Calculated properties

| Compound | Space group | Case | Method | Electronic band gap from the Hammer–Hansen–Nørskov (RPBE) functional [eV] |
|---|---|---|---|---|
| Sc6Rh8Hg3 | P4/mmm | compare: mixture | RPBE | 0.00 |
| TcTe7S4O27F | P1, #1 | compare: mixture | RPBE | 1.69 |
| La5Si4 | P6/mmm | compare: mixture | RPBE | 0.00 |
| Lu2Hf2N | P-3m1, #164 | compare: mixture | RPBE | 0.00 |